| crystal | space group | case | theory | remark | energy relative to the wurtzite structure [meV/atom] |
|---|---|---|---|---|---|
| wurtzite CdSe | P63mc | started as Cmc21 | DFT-PBE | - | 0.00 |
| rock-salt AlN | - | - | DFT-PBE | - | 172.1 |
| InN | P-6m2 | - | GFN1-xTB (tight binding) | - | 390.6 |
| GaSb | Immm | - | DFT-r2SCAN | doubtful: it includes the strain energy of another functional's geometry | 303.5 |
| c-BN | - | - | DFT-PBEsol | - | -17.02 |
| B1 GaN | - | - | DFT (LDA) | - | 452.7 |
| rock-salt ZnO | - | - | MACE-MPA-0+D3(BJ) (machine-learned potential) | - | 90.47 |
| CdTe | P3m1 | - | DFT (LDA) | doubtful: it includes the strain energy of another functional's geometry | 338.8 |
| GaP | P-6m2 | - | DFT-PBE | doubtful: it includes the strain energy of another functional's geometry | 535.8 |
| zinc-blende AlP | F-43m | - | DFT-PBEsol | - | -3.25 |
| BP | P63/mmc | - | GFN1-xTB (tight binding) | - | 497.0 |
| WC-type WN | - | - | rSCAN | doubtful: it includes the strain energy of another functional's geometry | -30.25 |
| zinc-blende MgTe | - | - | DFT-PBE | doubtful: it includes the strain energy of another functional's geometry | 0.94 |
| CdS | P63/mmc | - | DFT (LDA) | doubtful: it includes the strain energy of another functional's geometry | 119.9 |
| BeSe | P42/mnm | - | revTPSS | - | 56.07 |
| zinc-blende CuCl | F-43m | started as R3m | GFN1-xTB (tight binding) | - | -5.03 |